First-principles data

TM predicts that Si3Ge2Sn [I-4m2, #119] (remark: doubtful: the gap is so narrow that the bands may be crossed or inverted) has a theoretical smallest direct gap of 0.190 eV.
GGA-PBEsol predicts that Rb2YbCl4 [I4/mmm] has a mean electron effective mass of 0.41 electron masses.
HSE06+D3(BJ) predicts that PtSn2Zr2S10 [P-3m1, #164] (at 0.5 GPa) (remark: without LO-TO splitting) has a highest zone-center phonon frequency of 386 cm⁻¹.
GGA-PBEsol predicts that B7NP6 [R3] has a mean electron effective mass of 0.32 electron masses.
optB88-vdW gives Ca6SeSTe4 [C2/m, #12] (remark: doubtful) a mean electron effective mass of 0.38 electron masses.
GGA-PBEsol predicts that NaAsSe2 [R-3m, #166] (remark: doubtful) has a static dielectric constant of 65.9.
r²SCAN predicts that YBO2S [Cmc21, #36] has a volume of 18.4 Å³ per atom.
vdW-DF3-opt1 gives ordered TiTa0.5Nb0.5C2 [Pmm2, #25] a formation energy of -0.87 eV per atom.
vdW-DF3-opt2 predicts that ordered Ba0.5Ca0.5ZnGe [P-3m1, #164] has a theoretical band gap of 0.00 eV.
LDA predicts that AlNiP [P-6m2] has a volume of 13.1 Å³ per atom.
HSE gives NiIrBa2O6 [Fm-3m, #225] (+1% biaxial strain in the (001) plane) a largest spin moment on one atom of 1.793 μB and an energy relative to the unstrained cell of 1.714 meV/atom.
GGA-PBEsol gives Mg6Ga3Si2Ge [C2] a density of states within about 0.4 eV of the Fermi level of 0.233 states/eV per atom.
GGA-PBEsol predicts that Y3Mg5 [I4/mmm, #139] has a lowest optical phonon at the zone centre (negative if imaginary) of 96.19 cm⁻¹, a resistivity from phonons at 300 K (in the basal plane) of 55.79 μΩ cm, a resistivity from phonons at 300 K (along c) of 43.08 μΩ cm, an electron-phonon coupling constant λ of 0.326 and an electrons' mean free path at 300 K of 4.450 nm.
MACE-MPA-0 (machine-learned potential) gives Ga2AlP2Bi [Imm2] a shear modulus (Hill average) of 28.18 GPa, a Young's modulus (Hill average) of 73.69 GPa, a Poisson's ratio (Hill average) of 0.307, a longitudinal speed of sound in a polycrystal of 4.514 km/s, a transverse speed of sound in a polycrystal of 2.380 km/s and an elastic Debye temperature of 273.4 K.
rev-vdW-DF2 predicts that Sc2InGaN4 [P2/m] has a theoretical band gap of 1.54 eV.
GGA-PBEsol gives W2NiCoAs4 [P-3m1, #164] a density of states within about 0.2 eV of the Fermi level of 0.366 states/eV per atom, a shear modulus (Hill average) of 102.8 GPa, a Young's modulus (Hill average) of 261.8 GPa, an elastic constant C11 of 285.7 GPa, an elastic constant C12 of 129.1 GPa and an elastic constant C13 of 144.4 GPa.
PET-OMAD-S (machine-learned potential) predicts that ordered YAl0.5Ga0.5WO6 [P-3, #147] (remark: without LO-TO splitting) has a highest zone-center phonon frequency of 892 cm⁻¹.
r²SCAN predicts that PbGe4SeTe4 [I4/mmm, #139] has a lowest optical phonon at the zone centre (negative if imaginary) of -110.9 cm⁻¹.
r²SCAN predicts that Al2PAs [Pmc21] has a lattice constant a of 3.934 Å, a lattice constant b of 6.809 Å, a lattice constant c of 6.463 Å, a density of 3.067 g/cm³, a mean distance to the nearest neighbour of 2.391 Å and a shortest distance from P to its first shell of neighbours of 2.370 Å.
LDA predicts that Ga3AlIn2P6 [P1, #1] (remark: doubtful: it includes the strain energy of another functional's geometry) has a formation energy of -0.37 eV per atom.
HSE predicts that Ni4ScSb [F-43m, #216] (remark: doubtful: it includes the strain energy of another functional's geometry) has a formation energy of -0.34 eV per atom.
HSE predicts that GeGa2O4 [Ama2, #40] (+2% biaxial strain in the (010) plane) has a theoretical smallest direct gap of 4.631 eV.
vdW-DF2 predicts that Sr3Na3P2Sb [P-62m, #189] has a mean electron effective mass of 0.15 electron masses.
rev-vdW-DF2 predicts that SrIn5 [P6/mmm] (+2.25% shear strain between [11-20] and [0001]) has a density of states within about 0.2 eV of the Fermi level of 0.495 states/eV per atom.
MN15-L predicts that ordered Hf0.5Zr0.5O2 [Pc, #7] (+1% biaxial strain in the (001) plane) has a theoretical band gap of 4.60 eV.
PET-OMat-S (machine-learned potential) gives Ag3K3Sb2 [R-3m, #166] a volume of 32.2 Å³ per atom.
GGA-PBEsol gives Mg3Zn2S3Se2 [R3m] (-1.5% uniaxial strain along [1-100]) an energy relative to the unstrained cell of 0.973 meV/atom and a uniaxial stress, positive in tension of -0.912 GPa.
HSE gives AgRu2W [Ama2, #40] a density of states within about 0.2 eV of the Fermi level of 0.603 states/eV per atom.
MACE-MPA-0 (machine-learned potential) predicts that NbTi2Ge2Si4 [C222, #21] has a formation energy of -0.49 eV per atom.
MS0 predicts that Al7NP3As3 [R3m, #160] (remark: doubtful: it includes the strain energy of another functional's geometry) has a formation energy of -0.65 eV per atom.
GGA-PBEsol gives CdMg2O3 [P-3m1, #164] a volume of 10.6 Å³ per atom.
GGA-PBEsol predicts that Ta2BaK2O7 [I4/mmm, #139] has a bulk modulus of 107 GPa.